Computed values

With GGA-PBEsol, we obtain for TaMoFe₄ (F4̄3m, cubic) a density of states within about 0.4 eV of the Fermi energy of 1.404 states/eV per atom, a degree of spin polarisation around E_F of 3.65 % and a largest local magnetic moment (spin contribution) of 1.026 μB.